First-principles data

As1 Ca1 (P6̄2m, #189), conduction electrons | HSE06 + SOC | Seebeck coefficient at 900 K (doping 1e+18 per cm³) -211 μV/K | Seebeck coefficient at 900 K (doping 1e+19 per cm³) -274 μV/K | Seebeck coefficient at 900 K (doping 1e+20 per cm³) -232 μV/K | Seebeck coefficient at 900 K (doping 1e+21 per cm³) -94 μV/K
Ag1 Al2 Cu1 S4 (I4̄2m, #121), conduction electrons | r2SCAN + SOC | Seebeck coefficient at 900 K (doping 1e+18 per cm³) -466 μV/K | Seebeck coefficient at 900 K (doping 1e+19 per cm³) -272 μV/K | Seebeck coefficient at 900 K (doping 1e+20 per cm³) -111 μV/K
V2WO8 (Cm), holes | HSE06 + SOC | Seebeck coefficient at 900 K (doping 1e+18 per cm³) 805 μV/K | Seebeck coefficient at 900 K (doping 1e+19 per cm³) 607 μV/K | Seebeck coefficient at 900 K (doping 1e+20 per cm³) 410 μV/K | Seebeck coefficient at 900 K (doping 1e+21 per cm³) 222 μV/K
As1 Au1 Se1 (Pca2₁, #29), positive charge carriers (holes) | HSE06 + SOC | Seebeck coefficient at 900 K (doping 1e+18 per cm³) 117 μV/K | Seebeck coefficient at 900 K (doping 1e+19 per cm³) 449 μV/K | Seebeck coefficient at 900 K (doping 1e+20 per cm³) 284 μV/K | Seebeck coefficient at 900 K (doping 1e+21 per cm³) 103 μV/K
Ba4 Bi1 O1 Sb1 (I4mm, #107), positive charge carriers (holes) | HSE06 + SOC | Seebeck coefficient at 900 K (doping 1e+18 per cm³) 387 μV/K | Seebeck coefficient at 900 K (doping 1e+19 per cm³) 320 μV/K | Seebeck coefficient at 900 K (doping 1e+20 per cm³) 147 μV/K | Seebeck coefficient at 900 K (doping 1e+21 per cm³) 65 μV/K
BaAgP (P63/mmc), holes | r2SCAN + SOC (remark: The undoped crystal's own electrons and holes change the coefficient by 10 μV/K or more up to 10¹⁸ per cm³ at 600 K and up to 10¹⁹ at 900 K, and the second set's often at heavier doping and lower temperature too. Those values hang on the gap, and on giving electrons and holes the same relaxation time. r2SCAN usually makes a gap too narrow. HSE06 gives these bands a gap of 0.74 eV) | Seebeck coefficient at 900 K (doping 1e+18 per cm³) 130 μV/K | Seebeck coefficient at 900 K (doping 1e+19 per cm³) 228 μV/K | Seebeck coefficient at 900 K (doping 1e+20 per cm³) 162 μV/K
As4 Sr5 (Cmce, #64), positive charge carriers (holes) | HSE06 + SOC | Seebeck coefficient at 900 K (doping 1e+18 per cm³) 380 μV/K | Seebeck coefficient at 900 K (doping 1e+19 per cm³) 431 μV/K | Seebeck coefficient at 900 K (doping 1e+20 per cm³) 238 μV/K | Seebeck coefficient at 900 K (doping 1e+21 per cm³) 62 μV/K
ordered PbZr₀.₇₅Ti₀.₂₅O₃ (Cm, #8), positive charge carriers (holes) | HSE06 + SOC | Seebeck coefficient at 900 K (doping 1e+18 per cm³) 715 μV/K | Seebeck coefficient at 900 K (doping 1e+19 per cm³) 517 μV/K | Seebeck coefficient at 900 K (doping 1e+20 per cm³) 322 μV/K | Seebeck coefficient at 900 K (doping 1e+21 per cm³) 144 μV/K
AgNbTeO6 (P-31c), holes | r2SCAN + SOC (remark: The undoped crystal's own electrons and holes change the coefficient by 10 μV/K or more up to 10¹⁸ per cm³ at 600 K and up to 10¹⁹ at 900 K, and the second set's often at heavier doping and lower temperature too. Those values, of which some even have their sign reversed, hang on the gap, and on giving electrons and holes the same relaxation time. r2SCAN usually makes a gap too narrow. HSE06 gives these bands a gap of 1.99 eV) | Seebeck coefficient at 900 K (doping 1e+18 per cm³) -329 μV/K | Seebeck coefficient at 900 K (doping 1e+19 per cm³) 279 μV/K | Seebeck coefficient at 900 K (doping 1e+20 per cm³) 412 μV/K | Seebeck coefficient at 900 K (doping 1e+21 per cm³) 220 μV/K
YZrF7 (P21), electrons | r2SCAN + SOC | Seebeck coefficient at 900 K (doping 1e+18 per cm³) -802 μV/K | Seebeck coefficient at 900 K (doping 1e+19 per cm³) -604 μV/K | Seebeck coefficient at 900 K (doping 1e+20 per cm³) -405 μV/K | Seebeck coefficient at 900 K (doping 1e+21 per cm³) -207 μV/K
AgIn2SbTe2 (I-4m2), electrons | r2SCAN + SOC (remark: The undoped crystal's own electrons and holes change the coefficient by 10 μV/K or more up to 10¹⁸ per cm³ at 300 K, up to 10¹⁸ at 600 K and up to 10¹⁹ at 900 K, and the second set's often at heavier doping and lower temperature too. Those values hang on the gap, and on giving electrons and holes the same relaxation time. r2SCAN usually makes a gap too narrow. HSE06 gives these bands a gap of 0.28 eV) | Seebeck coefficient at 900 K (doping 1e+18 per cm³) -78 μV/K | Seebeck coefficient at 900 K (doping 1e+19 per cm³) -123 μV/K | Seebeck coefficient at 900 K (doping 1e+20 per cm³) -144 μV/K
Ca2 O8 Sn1 Ti2 (C2/m, #12), positive charge carriers (holes) | HSE06 + SOC | Seebeck coefficient at 900 K (doping 1e+18 per cm³) 870 μV/K | Seebeck coefficient at 900 K (doping 1e+19 per cm³) 672 μV/K | Seebeck coefficient at 900 K (doping 1e+20 per cm³) 473 μV/K | Seebeck coefficient at 900 K (doping 1e+21 per cm³) 276 μV/K